Simulation summary

When Ba2Ta5Nb9WO32 in P1 is calculated with r2SCAN meta-GGA (remark: the magnetic order is undecided), the net spin moment is 0.04 μ_B/atom. We ran r2SCAN meta-GGA on Sc2O in No. 15 and found that its ρ(300 K) for 8 nm × 8 nm wire from r2SCAN is 56.4 uOhm cm. When Sr3InAs3 in No. 62 is calculated with r2SCAN+rVV10, without spin-orbit coupling, the electron effective mass is 0.31 mₑ. We ran Boltzmann equation in r2SCAN on ordered MgSe0.5S0.5 in No. 33 and found that its wave-like tunneling fraction of the lattice thermal conductivity at room temperature from the Boltzmann transport equation with r2SCAN is 1.29 %, its κ_L,max/κ_L,min at room temperature (r2SCAN, BTE) is 1.13, its minimum over directions of the lattice thermal conductivity κ_l at room temperature from r2SCAN Boltzmann transport is 10.77 W m⁻¹ K⁻¹, its average phonon linewidth-to-frequency ratio at room temperature from the Boltzmann transport equation with r2SCAN is 0.78 % and its mean phonon thermal conductivity at room temperature calculated with the r2SCAN functional is 11.3 W m⁻¹ K⁻¹.